Calculated properties

Q: What does r2SCAN give for UCuSn (P6₃/mmc)?
A: The volume per atom is 20 Å^3/atom.

Task: estimate the HSE06 result for NiCu₆Al (P4/mmm).
Answer: volume per atom 12 Å^3/atom